Simulation summary

HSE06 ΔSCF on r2SCAN+rVV10 geometries gives a surface Zr atom (bonded to 6 O, and to O of the adsorbate; 1.3 Å below the adsorbate-free surface's top heavy atom) beside intact adsorbed EtCOOH on bare monoclinic ZrO2(-111) (coverage 0.75 per nm²) (remark: its lab check passed, but had no case like this; at best metastable, as a reacted form is lower; a bond of the surface opens; less sure for a transition metal in a compound) a core-level Zr 3d5/2 binding-energy shift (relative to the substrate's own line) of 0.11 eV.